Simulation summary

According to PBEsol+SOC, NdCuIn3 [I4mm] has a magnetization M of 0.70 μB/atom.

At the WC level, NbTi2O6 [P-31m, trigonal] shows a magnetization M of 0.00 μB/atom.

According to DFT (PBEsol), CdIrF6 [R-3, rhombohedral] has a magnetization M of 0.12 μB/atom.

According to DFT (r2SCAN), Fe5Al3 [Cmmm] (+1.5% uniaxial strain along [001], other dimensions held) (remark: doubtful: it relaxed to a cell whose proportions differ from the given one's by over 8%) has a magnetization M of 1.53 μB/atom.

At the MS1 level, ZnCuAl4O8 [F-43m, cubic] (pressure: 8 GPa) shows a magnetization M of 0.07 μB/atom.

At the DFT (PBEsol) level, ScMnIr4 [F-43m, cubic] (remark: not the ground state) shows a magnetization M of 0.79 μB/atom.

According to hybrid DFT (HSE06), FeCo6Ga3 [P21/m] (+1.5% uniaxial strain along [100]) has a magnetization M of 1.21 μB/atom.

At the r2SCAN+rVV10 level, ZnMn2TiO6 [R3, rhombohedral] (+1.5% biaxial (0001) strain at constant perpendicular cell length) shows a magnetization M of 0.20 μB/atom.

According to DFT (PBEsol), Ca3NiMnO6 [R-3c, rhombohedral] (remark: not the ground state) has a magnetization M of 0.45 μB/atom.

At the DFT (r2SCAN) level, ScMnAsO [P4/nmm] (spins parallel) (remark: doubtful) shows a magnetization M of 0.49 μB/atom.

At the rev-vdW-DF2 level, MnRh3O8 [R-3m, rhombohedral] shows a magnetization M of 0.16 μB/atom.

According to DFT (r2SCAN), iron antimonate (FeSbO4) [I4_1md, tetragonal] (FM state) (remark: doubtful) has a magnetization M of 0.50 μB/atom.

According to MS-B86bl, LiRuPb2O6 [R3, rhombohedral] has a magnetization M of 0.13 μB/atom.

At the optB88-vdW level, Co2In [P6_3/mmc, hexagonal] shows a magnetization M of 0.80 μB/atom.

At the vdW-DF level, CrIr4Rh2Pd [P-4m2] shows a magnetization M of 0.07 μB/atom.

At the DFT (r2SCAN) level, ZrFeRu4 [F-43m] shows a magnetization M of 0.96 μB/atom.

According to DFT (r2SCAN), BaTi2AlO6 [Cm, monoclinic] has a magnetization M of 0.10 μB/atom.

At the hybrid DFT (HSE06) level, SrRhPdO6 [P312] shows a magnetization M of 0.33 μB/atom.

According to OFR2, manganese(II) nitride (Mn3N2) [I4/mmm, tetragonal] ((001) in-plane biaxial strain of -1%) (remark: not the ground state) has a magnetization M of 1.36 μB/atom.

At the BEEF-vdW level, Mn2Ge [P6_3/mmc, hexagonal] (opposite spins on successive (11-20) layers) shows a magnetization M of 0.00 μB/atom.

According to DFT (r2SCAN), Co9B2Ge4 [I-42m, tetragonal] has a magnetization M of 0.46 μB/atom.

At the rSCAN level, RbCuScF6 [P312, trigonal] (at the lattice parameters of RbCuAlF6) shows a magnetization M of 0.11 μB/atom.

At the DFT (PBEsol) level, Ru3Rh2Co2 [C2/m] shows a magnetization M of 0.34 μB/atom.

At the DFT (r2SCAN) level, MnRePt6Ni [Fmm2, orthorhombic] (remark: doubtful) shows a magnetization M of 0.37 μB/atom.